compound & symmetry & method & absorption of a small sphere in water (400 to 700 nm) [μm²/μm³] & absorption of a small sphere in water (700 to 1350 nm) [μm²/μm³] \\
\hline
Ba$_{2}$SrPd & Immm, orthorhombic & r2SCAN+rVV10 & 45 & 8.5 \\